- CuSi2N3(110) surface in Cmc21, 9.5 Å thin film: PET-MAD-S 1.6 (machine-learned potential) surface energy 1.68 J/m²
- InGaP2 in P3m1, (11-20) surface, 4.0 Å film: DFT (PBEsol) computed band gap 1.84 eV [observed: InGaP2 (phase not stated): band gap = 1.83 eV (p-type layer in tandem cell)]
- HfZrSn2O8 in P-1: DFT (PBE) electron effective mass m* 0.39 m₀
- SnSi2Ge3 in P3m1, Sb replacing Ge (SbGe) (next to 4 Si), 1/12 substitution: DFT (PBE) lattice parameter a 4.143 Å, c 10.13 Å, average bond length at the dopant site (4 nearest neighbors) 2.660 Å, relative variation of the volume per atom 2.598 %
- HfTiO4 in Pmc21, neutral vacancy on the O sublattice (VO) (next to 2 Ti), 24-atom simulation cell, with respect to the elemental phases: DFT (PBE) (remark: doubtful: it includes the strain energy of another functional's geometry) ΔEf 5.75 eV
- HfTi2N3(010) surface in C2/c, 13.8 Å thin film: DFT (PBEsol) surface energy 2.97 J/m²
- LuScSi2O7 in C2, Cd replacing Sc (CdSc), 1/4 substitution: DFT (r2SCAN) computed largest spacing between adjacent energy levels near the Fermi level 4.909 eV, computed gap between the highest occupied and lowest unoccupied levels 0.000 eV
- TiFeSb4(100) surface in I422, 13.3 Å thin film: WC electronic DOS in a window of about ±0.2 eV centered on the Fermi energy 0.588 states/eV per atom, spin polarisation near the Fermi level -23.03 %, maximum spin magnetic moment on a single atom 2.526 μ_B